According to DFT (r2SCAN), an O atom (bonded to 3 In; 3.23 Å from the defect) at interstitial H (charge +1; as a hydroxyl; nearest metals In at 2.5 Å, In at 2.6 Å, In at 2.8 Å, Ga at 2.8 Å and In at 3.1 Å) in amorphous In-Ga oxide (In:Ga = 2:1) (remark: such values missed their lab check; a learned potential made the glass) has a ¹⁷O quadrupole coupling C_Q (eQV_zz/h) of 5.48 MHz and an asymmetry parameter of the nuclear quadrupole interaction of 0.59.

At the DFT-PBEsol level, perovskite CaTiO<sub>3</sub>:Zn (1 Zn_Ca per 8 f.u.) (zero-stress geometry, space group Pm, pseudocubic axes labelled so that a ≤ b ≤ c) (remark: not checked against measurements; the perovskite cell's tilts and polarity may come from its cation order; includes local shifts around the defects) shows a mean Ti polar displacement along the a axis of 0.047 angstrom, an average polar shift of Ti in the b direction of 0.000 angstrom and a mean Ti polar displacement ⟨u<sub>c</sub>⟩ of 0.127 angstrom.

According to RPBE//rev-vdW-DF2, MoO<sub>2</sub>Br<sub>2</sub>* → MoO<sub>2</sub>Br* + Br* on Mo(110) precovered with 10.7 NH/nm² (1.12 nm² of surface per periodic cell) (remark: the layer rearranges into a higher form than its reference, and a lower one may exist) has an energy barrier for the surface reaction from the adsorbed initial state of 0.75 eV, a saddle-point energy with respect to the gaseous reactant of -0.28 eV and a ΔΔE_TS (covered − clean, each vs. gas phase) of 2.78 eV.

According to r2SCAN+rVV10 on r2SCAN geometries, brittle cleavage parallel to the (111) crystallographic plane of cubic intermetallic NiGa (Pm-3m) (stepped fracture surface, lateral cell size 4.07 Å by 7.05 Å) (remark: not checked against measurements) has a relaxed W<sub>sep</sub> (two-surface total, lowest-energy r2SCAN geometry found) of 3.51 J m-2.

At the DD-PBE0 on HSE06 geometries level, a Si–Ga defect pair (Si<sub>Al</sub>–Ga<sub>Al</sub>) in alpha-Al<sub>2</sub>O<sub>3</sub> (q = 0, S = 1/2, approximately C3 symmetry) (remark: this charge is never the stable one) shows a total spin population on the Al atoms of 0.02 electrons, a total spin population on the Ga atoms of 0.45 electrons, a total spin population on the O atoms of 0.53 electrons and a total spin population on the Si atoms of 0.00 electrons.

At the hybrid DFT (HSE06) level, Zr on Al's site next to a vacancy of Al in wurtzite AlN (P63mc) (charge -1, spin 1/2, about C1 symmetry, nucleus: N with 3 Al at 1.87 to 1.89 Å, with the most spin) shows a ¹⁴N A-tensor eigenvalue of smallest magnitude of -8.73 MHz, a nitrogen-14 hyperfine interaction tensor eigenvalue with the middle absolute value of -8.85 MHz, a ¹⁴N HFC tensor principal value of greatest magnitude of 105 MHz and a core-polarization contribution to the ¹⁴N isotropic hyperfine coupling constant of -37.4 MHz.

According to r2SCAN on r2SCAN+rVV10 geometries, the reaction Si-O + CH3OH → Si-OCH3 + H-O of one molecule with one Si-O bond in amorphous Si2N2O (at one 1.63 Å bond picked for a low transition state, with the attacked Si bonded to 3 O and 1 N, and the leaving O to 2 Si at an angle of 122° to the bond) (remark: barely checked against measurements; a learned potential made the glass; probably about 0.2 eV too low, to judge by coupled cluster on molecules; the attacked bond doesn't fully break) has a ΔE‡ (relative to the separated gas molecule and glass) of 0.39 eV and an E<sub>act</sub> with respect to the molecule's most favorable state next to the bond of 0.58 eV.

At the r2SCAN+rVV10 level, a substrate-free Hf<sub>0.5</sub>Zr<sub>0.5</sub>O<sub>2</sub> film 6 cation layers thick, cut parallel to the (001) plane of the antipolar Pbca crystal (indexed with a 10.0 × 5.2 × 5.1 Å unit cell, Hf and Zr alternating plane by plane, unpassivated faces, 2 Y at Hf sites plus 1 vacant O site per 53 Å² cell, dopants in the next-to-outermost cation layer) (remark: not checked against measurements; includes a lasting rearrangement of the host; the k-mesh can miss a band edge) shows an ionisation potential of the dopant-side surface of 7.85 eV, an ionisation energy of the far face of 6.73 eV, an electron affinity E<sub>ea</sub> of the film face nearer the dopant atoms of 4.22 eV, a far-side electron affinity of 3.10 eV and a theoretical electronic band gap (counting any surface states) of 3.63 eV.